DFT results

formula & case & method & remark & result \\
\hline
amorphous SiO$_{2}$ (4.1 F nm⁻²) & etch step (*O)2SiF2 + CF3(g) → (*O)SiF2• + *OCF3 (CF3• breaking the Si-O back bond, from the O side; once the site has reacted with 1 HF), initial first coordination shell of one Si: F at 1.56, 1.57 Å and O at 1.60, 1.60 Å, in-plane cell area 1.45 nm² & transition-state theory on HSE06-D3(BJ)//r²SCAN+rVV10 & this method missed its lab check on barriers; one patch of a glass that a learned potential made; one site of one small amorphous model; semilocal DFT tends to lower or remove radicals' barriers; the surface is metastable, as it has a lower form & log10 of the rate constant (s⁻¹) from the adsorbed state at 25 °C -51.2; log10 of the rate constant (s⁻¹) from the adsorbed state at 250 °C -24.2 \\
(0001) face of β-Si$_{3}$N$_{4}$ bearing 6.0 NH$_{2}$ and 6.0 NH per 100 Å² & reaction N-Ta(NMe2)4* + NH3 + NH3 → N-Ta(NH2)(NMe2)3* + HNMe2 + NH3 (co-reactant's ligand exchange; following N-H* + Ta(NMe2)5 → N-Ta(NMe2)4* + HNMe2; the grafted Ta is bonded to one NH of the surface), slab area 1.50 nm² per cell & transition-state theory on HSE06-D3(BJ)//r²SCAN+rVV10 with a ωB97M-V cluster correction & r2SCAN+rVV10 missed its lab check on barriers & log10 of the rate constant (s⁻¹) for reaction from the adsorbed state at 100 °C -2.2; log10 of the rate constant (s⁻¹) for reaction from the adsorbed state at 200 °C 0.3; log10 of the rate constant (s⁻¹) for reaction from the adsorbed state at 300 °C 1.9; log10 of the rate constant (s⁻¹) for reaction from the adsorbed state at 400 °C 3.0 \\
(001)-(2×1) surface of Ge, clean away from the reaction site & reaction SH* → S* + H* (decomposition of an adsorbed fragment; the group's H moves to a surface Ge atom that is bonded to its site, and its S atom bonds to a surface Ge atom that is two bonds from its site) at neighbouring atoms of two dimers in one row (Ge-SH and Ge-H), periodic surface cell, 2.56 nm² & transition-state theory on RPBE//r²SCAN+rVV10 & r2SCAN+rVV10 missed its lab check on barriers; a state with two lone dangling bonds may have a lower, spin-polarized form & log10(k/s⁻¹) at 300 °C 2.4; log10(k/s⁻¹) at 400 °C 3.9; log10(k/s⁻¹) at 500 °C 4.9 \\
H/Si(001)-(2×1) with ε∥ = +1.5% & reaction Si3H8(g) + H* → SiH3* + Si2H6(g) (exchange with a surface group; the molecule's Si atom gives one of its own H atoms to the leaving group, and takes the surface's) at a surface Si atom, periodic surface cell, 2.44 nm² & transition-state theory on r²SCAN+rVV10 & not checked against measurements & log10 of the rate constant in s⁻¹ from the adsorbed state at 800 °C 4.1; log10 of the rate constant in s⁻¹ from the adsorbed state at 1000 °C 5.6 \\